crystal, space group, system, theory, remark, result
second transition state for aqueous HF2⁻ cleaving the Si-Si bond of the Si model cluster SiH2(SiH3)-SiH3, -, "1 further explicit water, etchant at 1 mol/L, associative path; at this point: Si-Si breaks and 2 H transfers", ωB97M-V/SMD//B3LYP-D4, -, Wiberg index of the scissile Si–Si bond to the leaving group 0.07; q_IAO(central Si) 0.89 e; IAO charge q(Si) of the leaving atom 0.00 e
AlN, P63mc, "Se on N's site at the threading screw (c-type) dislocation, Burgers vector [0001], line along [0001], lowest core structure found, one defect per 10.0 Å of line", HSE06 on r²SCAN geometries, the same calculation in r2SCAN missed its lab check in Si, binding energy to the dislocation (positive = attractive) at a Fermi level 1.8 eV above the VBM 4.17 eV; binding energy to the dislocation (positive = attractive) at a Fermi level 3.94 eV above the VBM 4.20 eV